We ran r2SCAN on t-HfO2 (space group P42/nmc) co-doped with 12.5% Gd and 6.25% Ge on cation sites plus 3.12% compensating V_O per O site (unstressed, disorder represented by a single Hf26Gd4Ge2O62 quasirandom cell) (remark: not checked against measurements; the tetragonal cell is distorted, and is tetragonal only on average) and found that its mean optical permittivity is 4.60. When Ga-doped, O-deficient tetragonal Hf0.5Zr0.5O2 (P42/nmc) with Ga on 6.25% of cation sites and compensating vacancies on 1.56% of O sites (in-plane lattice fixed to the polar phase's (001) plane at -2% biaxial strain, most stable orientation of this phase, one Hf15Zr15Ga2O63 special quasirandom structure) is calculated with r2SCAN+rVV10 (remark: not checked against measurements; the tetragonal cell is distorted, and is tetragonal only on average), the mean optical permittivity is 4.83. We ran PBEsol on tetragonal (P42/nmc) ZrO2 with Y on 12.5% of the cation sites and compensating vacancies on 3.12% of the O sites (clamped to the polar phase's (111) plane at 0% biaxial strain, in its own lowest orientation, one quasi-random Zr28Y4O62 cell) (remark: not checked against measurements; the tetragonal cell is distorted, and is tetragonal only on average) and found that its mean optical permittivity is 5.37. When the polar Pca2₁ phase of ZrO2 with 12.5 cat.% Y and 12.5 cat.% Ta (unstressed, disorder represented by a single Zr24Y4Ta4O64 quasirandom cell) is calculated with HSE06 (remark: not checked against measurements), the mean optical permittivity is 4.64. We ran r2SCAN on Ge-doped t-ZrO2 (P42/nmc, 12.5% cation substitution, dopants clustered on adjacent sites) (relaxed lattice, Zr28Ge4O64 simulation cell) (remark: not checked against measurements) and found that its mean optical permittivity is 4.96. We ran LDA on Y-doped, O-deficient tetragonal HfO2 (P42/nmc) with Y on 6.25% of cation sites and compensating vacancies on 1.56% of O sites (in-plane lattice fixed to the polar phase's (111) plane at -2% biaxial strain, most stable orientation of this phase, one Hf30Y2O63 special quasirandom structure) (remark: not checked against measurements; the tetragonal cell is distorted, and is tetragonal only on average) and found that its mean optical permittivity is 5.12. We ran r2SCAN+rVV10 on monoclinic (P21/c) HfO2 with Mn on 3.12% of the cation sites and compensating vacancies on 1.56% of the O sites (stress-free, one quasi-random Hf31MnO63 cell) (remark: not checked against measurements) and found that its mean optical permittivity is 4.56. When polar o-ZrO2 with 6.25% of the cations replaced by Te (unstressed, disorder represented by a single Zr30Te2O64 quasirandom cell) is calculated with LDA (remark: not checked against measurements), the mean optical permittivity is 5.66. When tetragonal (P42/nmc) HfO2 with Al on 6.25% of the cation sites and Nb on 6.25% of the cation sites (clamped to the polar phase's (001) plane at -2% biaxial strain, in its own lowest orientation, one quasi-random Hf28Al2Nb2O64 cell) is calculated with r2SCAN+rVV10 (remark: not checked against measurements; the tetragonal cell is distorted, and is tetragonal only on average), the mean optical permittivity is 4.70. We ran r2SCAN+rVV10 on P21/c monoclinic Hf0.5Zr0.5O2 with 3.12% La and 3.12% Gd cation-site substitution and 1.56% compensating O-site vacancies (unstressed, disorder represented by a single Hf15Zr15LaGdO63 quasirandom cell) (remark: not checked against measurements) and found that its mean optical permittivity is 4.70. We ran LDA on lanthanum and molybdenum co-doped tetragonal-phase HfO2 (P42/nmc), at 6.25% and 3.12% of cation sites, respectively (unstressed, disorder represented by a single Hf29La2MoO64 quasirandom cell) (remark: not checked against measurements; the tetragonal cell is distorted, and is tetragonal only on average) and found that its mean optical permittivity is 5.34. We ran PBEsol on Cd-doped, O-deficient tetragonal Hf0.5Zr0.5O2 (P42/nmc) with Cd on 9.38% of cation sites and compensating vacancies on 4.69% of O sites (unstressed, disorder represented by a single Zr15Hf14Cd3O61 quasirandom cell) (remark: not checked against measurements; the tetragonal cell is distorted, and is tetragonal only on average; the cell is held, and may deform if free) and found that its mean optical permittivity is 5.28. We ran r2SCAN on Hf0.5Zr0.5O2 with the monoclinic P21/c structure, Pb acceptors on 6.25% of the cation sublattice, O-site vacancies (3.12%) providing charge compensation (unstressed, disorder represented by a single Hf15Zr15Pb2O62 quasirandom cell) (remark: not checked against measurements) and found that its mean optical permittivity is 4.85. We ran r2SCAN on monoclinic (P21/c) HfO2 with Y on 12.5% of the cation sites and compensating vacancies on 3.12% of the O sites, with the dopants filling adjacent cation planes in turn, normal to the polar phase's a axis (relaxed lattice, Hf28Y4O62 simulation cell) (remark: not checked against measurements) and found that its mean optical permittivity is 4.42. When HfO2 (polar orthorhombic Pca2₁) doped with Sr on 9.38% of the cation sublattice and charge-balanced by vacancies on 4.69% of O sites (unstressed, disorder represented by a single Hf29Sr3O61 quasirandom cell) is calculated with r2SCAN+rVV10 (remark: not checked against measurements; the polar phase is strongly distorted), the mean optical permittivity is 4.55. When tetragonal (P42/nmc) ZrO2 with La on 3.12% of the cation sites and Nb on 3.12% of the cation sites (stress-free, one quasi-random Zr30LaNbO64 cell) is calculated with r2SCAN (remark: not checked against measurements), the mean optical permittivity is 5.08. When tetragonal (P42/nmc) HfO2:Al,F with Al at a cation-site fraction of 12.5% and F at an anion-site fraction of 6.25% (unstressed, disorder represented by a single Hf28Al4O60F4 quasirandom cell) is calculated with LDA (remark: not checked against measurements; the tetragonal cell is distorted, and is tetragonal only on average; the cell is held, and may deform if free), the mean optical permittivity is 4.84. When tetragonal (P42/nmc) Hf0.5Zr0.5O2 doped with Mg on 3.12% of the cation sites, with compensating vacancies on 1.56% and uncompensated vacancies on 3.12% of the O sites (unstressed, disorder represented by a single Zr16Hf15MgO61 quasirandom cell) is calculated with PBEsol (remark: not checked against measurements; the tetragonal cell is distorted, and is tetragonal only on average; the cell is held, and may deform if free), the mean optical permittivity is 5.95. We ran HSE06 on Yb-doped, O-deficient tetragonal ZrO2 (P42/nmc) with Yb on 18.8% of cation sites and compensating vacancies on 4.69% of O sites (unstressed, disorder represented by a single Zr26Yb6O61 quasirandom cell) (remark: not checked against measurements; the tetragonal cell is distorted, and is tetragonal only on average; nearer to cubic than to tetragonal) and found that its mean optical permittivity is 4.51. When t-ZrO2 (space group P42/nmc) with 6.25% Si placed in adjacent cation planes in turn, the planes perpendicular to c of the polar phase (relaxed lattice, Zr30Si2O64 simulation cell) is calculated with LDA (remark: not checked against measurements), the mean optical permittivity is 5.48. When tetragonal (P42/nmc) ZrO2 with Y on 6.25% of the cation sites and compensating vacancies on 1.56% of the O sites (clamped to the polar phase's (111) plane at +3% biaxial strain, in its own lowest orientation, one quasi-random Zr30Y2O63 cell) is calculated with r2SCAN+rVV10 (remark: not checked against measurements; the tetragonal cell is distorted, and is tetragonal only on average), the mean optical permittivity is 4.93. We ran r2SCAN+rVV10 on La,Ce-codoped polar orthorhombic (Pca2_1) ZrO2 with La on 6.25% and Ce on 3.12% of the cation sites and compensating vacancies on 1.56% of the O sites (unstressed, disorder represented by a single Zr29La2CeO63 quasirandom cell) (remark: not checked against measurements) and found that its mean optical permittivity is 5.07. We ran r2SCAN+rVV10 on monoclinic (P21/c) Hf0.5Zr0.5O2 with Nb on 12.5% of the cation sites and compensating vacancies on 3.12% of the cation sites (stress-free, one quasi-random Zr14Hf13Nb4O64 cell) (remark: not checked against measurements) and found that its mean optical permittivity is 4.89. When Hf0.5Zr0.5O2 (polar orthorhombic Pca2₁) doped with Y on 12.5% of the cation sublattice and charge-balanced by vacancies on 3.12% of O sites (unstressed, disorder represented by a single Hf14Zr14Y4O62 quasirandom cell) is calculated with LDA (remark: not checked against measurements), the mean optical permittivity is 5.14.